TaNb2C3 (I4/mmm, tetragonal), (001)-oriented surface, 20.2 Å film by MACE-MPA-0 (machine-learned potential) → surface energy 1.70 J m-2
alpha-titanium (P63/mmc, hexagonal), (0001)-oriented surface, 9.3 Å film by GGA-PBE → surface energy 1.96 J m-2; vs experiment: Ti (P63/mmc): mean surface energy = 1.7 J/m²
TiVO4 (Cmmm, orthorhombic), (010)-oriented surface, 6.6 Å film by GGA-PBE → surface energy 0.15 J m-2
AgCu2Sn (P21/m, monoclinic), (010)-oriented surface, 8.7 Å film by DFT-LDA → surface energy 1.04 J m-2
Co (cobalt) (Fm-3m, cubic), (111)-oriented surface, 6.0 Å film by GGA-PBE (remark: doubtful: it includes the strain energy of another functional's geometry) → surface energy 2.13 J m-2; vs experiment: Co (Fm-3m): mean surface energy = 2.282 J/m² (high temperature, near melting point)
Na6ZnSn2 (C2/m, monoclinic), (010)-oriented surface, 10.9 Å film by PET-OMat-S (machine-learned potential) → surface energy 0.32 J m-2
TaW2 (Fmmm, orthorhombic), (010)-oriented surface, 9.2 Å film by PET-OMat-S (machine-learned potential) → surface energy 2.94 J m-2
TiGeSi (C2/c, monoclinic), (100)-oriented surface, 4.2 Å film by GGA-PBEsol → surface energy 1.64 J m-2
Ga5AlN6 (P31m, trigonal), (10-10)-oriented surface, 9.6 Å film by r²SCAN (remark: doubtful: it includes the strain energy of another functional's geometry) → surface energy 2.04 J m-2
InGaAlAs3 (P3m1, trigonal), (11-20)-oriented surface, 8.2 Å film by rSCAN (remark: doubtful: it includes the strain energy of another functional's geometry) → surface energy 0.64 J m-2
C40 niobium disilicide, (0001)-oriented surface, 8.8 Å film by GGA-PBEsol → surface energy 2.50 J m-2
TiMo3CN (Imm2, orthorhombic), (100)-oriented surface, 4.3 Å film by DFT-LDA (remark: doubtful: it includes the strain energy of another functional's geometry) → surface energy 2.59 J m-2
GaSb (gallium antimonide), (110)-oriented surface, 13.0 Å film by DFT-LDA (remark: doubtful: it includes the strain energy of another functional's geometry) → surface energy 0.67 J m-2
Mg4PBr5 (P-62m, hexagonal), (10-10)-oriented surface, 6.8 Å film by GGA-PBE → surface energy 0.09 J m-2
SnCSi (P3m1, trigonal), (11-20)-oriented surface, 5.5 Å film by GGA-PBEsol → surface energy 1.36 J m-2
Ag2Tl2AsCl (Pmn21, orthorhombic), (100)-oriented surface, 4.6 Å film by GGA-PBE → surface energy 0.14 J m-2
MgWO4 (I41/amd), (110) surface, 9.5 Å film by SCAN (remark: doubtful: it includes the strain energy of another functional's geometry) → surface energy 0.67 J m-2
Fe2Ni (C2/m, monoclinic), (100)-oriented surface, 6.1 Å film by PET-OMat-S (machine-learned potential) → surface energy 2.05 J m-2
In (indium) (Im-3m, cubic), (111)-oriented surface, 5.5 Å film by MACE-MPA-0 (machine-learned potential) → surface energy 0.37 J m-2; vs experiment: In (I4/mmm): mean surface energy = 0.63 J/m² (generally measured just below melting point)
Ag2Cu2Al (R3m, rhombohedral), (11-20)-oriented surface, 7.0 Å film by EAM (force field) → surface energy 1.26 J m-2
fcc technetium, (001)-oriented surface, 9.7 Å film by PET-OMAD-S (machine-learned potential) → surface energy 3.27 J m-2
MnP-type vanadium arsenide, (100)-oriented surface, 11.7 Å film by GGA-PBE → surface energy 2.17 J m-2
SnSiO4 (I41/amd), (110) surface, 4.6 Å film by rigid-ion Morse (force field) → surface energy 2.10 J m-2
Ga2AlAs3 (P3m1, trigonal), (11-20)-oriented surface, 4.0 Å film by GGA-PBEsol → surface energy 0.60 J m-2